Calculated properties

* hydroxylated bixbyite Y2O3(111), with 3.1 bridging OH per nm², loss peak (mostly the O-H stretch of OH bonded to three Y) in the infrared difference spectrum (after less before, reacting groups only, field normal to the surface, 20 cm-1 line width) of the step O-H* + SiMe3(NMe2) → O-SiMe3* + HNMe2, 1.9 nm² cell: r2SCAN+rVV10 (remark: such values missed their lab check in r2SCAN+rVV10; the product may have lower forms) harmonic wavenumber 3807 cm-1
* wurtzite gallium(III) nitride in P63mc, vacancy-Al pair (V_Ga–Al_Ga), charge -1, C1 symmetry, local vibrational mode: the 2nd highest of 5, in a phonon gap: r2SCAN meta-GGA (remark: its lab check passed, but had no case like this) harmonic wavenumber 451 cm-1, harmonic wavenumber (¹⁵N in place of ¹⁴N at an N 1.81 Å from the defect's Al) 445 cm-1
* otherwise H-terminated Si(110), band of the bend of SiH bonded to three Si (4 modes per cell) at the reacting site after the step SiH3CH3(g) → SiH3* + CH3* (at two bonded surface atoms (bare Si and bare Si)), 1.3 nm² supercell: rev-vdW-DF2 (remark: the product may have lower forms) harmonic wavenumber (intensity-weighted mean) 607 cm-1
* monoclinic zirconium oxide in P21/c, Si-C pair (Si_Zr–C_O), charge +3, at a 3-fold site of O, C1 symmetry, local vibrational mode: the 2nd highest of 3, mainly a stretch of O-C: RPBE at r2SCAN's lattice (remark: its lab check passed, but had no case like this) harmonic wavenumber 1068 cm-1
* β-phase Si3N4 (0001) surface with areal densities of 6.0 NH2/nm² and 6.0 NH/nm², band of the Si-N stretch of NH2 bonded to Si (one mode per cell) at the reacting site after the step N-H* + N-HfCl3* → (N)2HfCl2* + HCl (earlier: HfCl4 binds at N-H and loses Cl as HCl), 1.5 nm² supercell: r2SCAN+rVV10 (remark: such values missed their lab check in r2SCAN+rVV10; the product may have lower forms) harmonic wavenumber 904 cm-1, harmonic wavenumber with D in place of H 848 cm-1
* clean (111) surface of iridium, band of the Mo-Cl stretch of Cl bonded to Mo (one mode per cell) at the reacting site after the step MoO2Cl2 → MoOCl2* + O*, 1.0 nm² supercell: DFT (PBEsol) (remark: such values missed their lab check in r2SCAN+rVV10; the product may have lower forms) harmonic wavenumber 411 cm-1
* amorphous SiO2 surface model (OH coverage = 4.1 nm⁻²), band of the bend of OH bonded to Si (the lower in wavenumber of 2 such; 2 modes per cell) at the reacting site after the step O-H* + SiMe3(OMe) → O-SiMe2(OMe)* + CH4, 1.5 nm² supercell: r2SCAN+rVV10 (remark: such values missed their lab check in r2SCAN+rVV10; one small patch, and a learned potential made the glass; the product may have lower forms) harmonic wavenumber (intensity-weighted mean) 1090 cm-1
* rutile germanium oxide in P42/mnm, Si-F pair (Si_Ge–F_O), charge +1, C2v symmetry, local vibrational mode: the highest of 2, mostly of atoms other than the defect's Si and F: RPBE at r2SCAN's lattice (remark: its lab check passed, but had no case like this; may lie within the host's longitudinal optical band) harmonic wavenumber 884 cm-1